{"formula": "BaAl2Te2Se2", "sg": "Cccm", "xc": "DFT-r2SCAN", "calculated density [g/cm^3]": 4.34, "ΔE vs. competing phases [meV per atom]": 24, "atomisation energy per atom [eV per atom]": 3.97}
{"formula": "rhombohedral Bi2Te3", "sg": "R-3m", "xc": "r²SCAN+rVV10", "calculated density [g/cm^3]": 7.55, "atomisation energy per atom [eV per atom]": 2.77, "experimental value": "density 7.859 g/cm³ (hexagonal, 298 K), cohesive energy 2.34 eV per atom (heats of formation)"}
{"formula": "BaBe2N2", "sg": "I4/mcm", "xc": "r²SCAN+rVV10", "calculated density [g/cm^3]": 4.57, "ΔE vs. competing phases [meV per atom]": -109, "atomisation energy per atom [eV per atom]": 5.11}
{"formula": "ZnIn2SiN4", "sg": "I-42m", "xc": "DFT-r2SCAN", "calculated density [g/cm^3]": 6.18, "ΔE vs. competing phases [meV per atom]": 66, "atomisation energy per atom [eV per atom]": 4.23}
{"formula": "strontium peroxide", "sg": "Pnma", "xc": "r²SCAN+rVV10", "calculated density [g/cm^3]": 4.46, "ΔE vs. competing phases [meV per atom]": 28, "atomisation energy per atom [eV per atom]": 4.69, "experimental value": "SrO2 (I4/mmm): density 4.78 g/cm³"}
{"formula": "Rb2CdSnTe4", "sg": "I-42m", "xc": "r²SCAN+rVV10", "calculated density [g/cm^3]": 5.28, "ΔE vs. competing phases [meV per atom]": -34, "atomisation energy per atom [eV per atom]": 2.86}
{"formula": "Sc2AgTe", "sg": "Cmcm", "xc": "DFT-r2SCAN", "calculated density [g/cm^3]": 5.82, "ΔE vs. competing phases [meV per atom]": 74, "atomisation energy per atom [eV per atom]": 4.02, "total DOS at the Fermi energy [per eV per atom]": 0.62}
{"formula": "Ag2Zn2Al", "sg": "C2/c", "xc": "DFT-r2SCAN", "calculated density [g/cm^3]": 7.97, "ΔE vs. competing phases [meV per atom]": 13, "atomisation energy per atom [eV per atom]": 2.49, "total DOS at the Fermi energy [per eV per atom]": 0.22}
{"formula": "Ti3Ga4", "sg": "P2/m", "xc": "DFT-r2SCAN", "calculated density [g/cm^3]": 6.48, "ΔE vs. competing phases [meV per atom]": 9, "atomisation energy per atom [eV per atom]": 4.13, "total DOS at the Fermi energy [per eV per atom]": 0.57}
{"formula": "In2SnBr6", "sg": "P-1", "xc": "r²SCAN+rVV10", "calculated density [g/cm^3]": 4.26, "ΔE vs. competing phases [meV per atom]": 65, "atomisation energy per atom [eV per atom]": 2.79}
{"formula": "Ra4ZrO6", "sg": "R-3c", "xc": "DFT-r2SCAN", "calculated density [g/cm^3]": 8.27, "ΔE vs. competing phases [meV per atom]": 58, "atomisation energy per atom [eV per atom]": 5.54}
{"formula": "Cs3OI", "sg": "P6_3/mmc", "xc": "r²SCAN+rVV10", "calculated density [g/cm^3]": 4.62, "ΔE vs. competing phases [meV per atom]": -63, "atomisation energy per atom [eV per atom]": 2.83}
{"formula": "monoclinic Cr3Te4", "xc": "DFT-r2SCAN", "calculated density [g/cm^3]": 6.31, "ΔE vs. competing phases [meV per atom]": -14, "atomisation energy per atom [eV per atom]": 3.25, "total DOS at the Fermi energy [per eV per atom]": 0.32}
{"formula": "Ba4Ta2O9", "sg": "P6_3/m", "xc": "SCAN", "calculated density [g/cm^3]": 6.64}
{"formula": "La4Pt2Bi", "sg": "Cmcm", "xc": "DFT-r2SCAN", "calculated density [g/cm^3]": 8.50, "ΔE vs. competing phases [meV per atom]": 33, "atomisation energy per atom [eV per atom]": 5.30, "total DOS at the Fermi energy [per eV per atom]": 0.66}
{"formula": "ReCu3Si8P12", "sg": "P1", "xc": "DFT-r2SCAN", "calculated density [g/cm^3]": 3.74, "ΔE vs. competing phases [meV per atom]": 107, "atomisation energy per atom [eV per atom]": 4.23}
{"formula": "NiCu2", "sg": "P-3m1", "xc": "r²SCAN+rVV10", "calculated density [g/cm^3]": 9.43, "ΔE vs. competing phases [meV per atom]": 21, "atomisation energy per atom [eV per atom]": 4.37, "total DOS at the Fermi energy [per eV per atom]": 0.46}
{"formula": "O'3-sodium nickel oxide", "xc": "r²SCAN+U", "calculated density [g/cm^3]": 4.80, "experimental value": "density 4.72 g/cm³ (monoclinic low-temperature form)"}
{"formula": "Sc2O", "sg": "I4_1/amd", "xc": "DFT-r2SCAN", "calculated density [g/cm^3]": 3.78, "ΔE vs. competing phases [meV per atom]": 0, "atomisation energy per atom [eV per atom]": 5.77, "total DOS at the Fermi energy [per eV per atom]": 0.50}
{"formula": "Zr15NbO32", "sg": "P1", "xc": "DFT-r2SCAN", "calculated density [g/cm^3]": 5.80, "ΔE vs. competing phases [meV per atom]": 9, "atomisation energy per atom [eV per atom]": 7.48}
{"formula": "MgZn2Te3", "sg": "Cc", "xc": "DFT-r2SCAN", "calculated density [g/cm^3]": 4.92, "ΔE vs. competing phases [meV per atom]": 13, "atomisation energy per atom [eV per atom]": 2.63}
{"formula": "Fe2Co3", "sg": "I4/mmm", "xc": "DFT-r2SCAN", "calculated density [g/cm^3]": 8.48, "ΔE vs. competing phases [meV per atom]": 0, "atomisation energy per atom [eV per atom]": 4.86, "total DOS at the Fermi energy [per eV per atom]": 0.42}
{"formula": "ZrCuSi", "sg": "Pnma", "xc": "DFT-r2SCAN", "calculated density [g/cm^3]": 6.56, "ΔE vs. competing phases [meV per atom]": -33, "atomisation energy per atom [eV per atom]": 5.46, "total DOS at the Fermi energy [per eV per atom]": 0.39}
{"formula": "RbAg4Sb2", "sg": "R-3m", "case": "spin polarisation off", "xc": "DFT-r2SCAN", "calculated density [g/cm^3]": 6.87, "atomisation energy per atom [eV per atom]": 2.65, "total DOS at the Fermi energy [per eV per atom]": 0.26}
{"formula": "CoZr2O5", "sg": "Cmcm", "xc": "r²SCAN+U", "calculated density [g/cm^3]": 4.91, "ΔE vs. competing phases [meV per atom]": 62}
{"formula": "hexagonal vanadium diboride", "xc": "DFT-PBEsol", "calculated density [g/cm^3]": 5.24, "ΔE vs. competing phases [meV per atom]": -69, "total DOS at the Fermi energy [per eV per atom]": 0.40, "experimental value": "density 5.1 g/cm³ (hexagonal, X-ray)"}
{"formula": "perovskite calcium zirconium sulfide", "xc": "r²SCAN+rVV10", "calculated density [g/cm^3]": 3.43, "ΔE vs. competing phases [meV per atom]": 19, "atomisation energy per atom [eV per atom]": 5.54}
{"formula": "CuHg2InSe4", "sg": "Cm", "xc": "DFT-r2SCAN", "calculated density [g/cm^3]": 6.90, "ΔE vs. competing phases [meV per atom]": 24, "atomisation energy per atom [eV per atom]": 2.55, "total DOS at the Fermi energy [per eV per atom]": 0.01}
{"formula": "Ag16Mg7HgGe8O32", "sg": "I-4", "xc": "DFT-r2SCAN", "calculated density [g/cm^3]": 5.94, "ΔE vs. competing phases [meV per atom]": 51, "atomisation energy per atom [eV per atom]": 4.19}
{"formula": "CdGa2SiN4", "sg": "I-42m", "xc": "DFT-r2SCAN", "calculated density [g/cm^3]": 6.03, "ΔE vs. competing phases [meV per atom]": 60, "atomisation energy per atom [eV per atom]": 4.46}
{"formula": "Ba9Nb10O30", "sg": "P-1", "xc": "DFT-HSE06", "calculated density [g/cm^3]": 6.54, "ΔE vs. competing phases [meV per atom]": 17}
{"formula": "Bi15V16AsO64", "sg": "I-4m2", "xc": "DFT-r2SCAN", "calculated density [g/cm^3]": 6.16, "ΔE vs. competing phases [meV per atom]": 22, "atomisation energy per atom [eV per atom]": 5.14}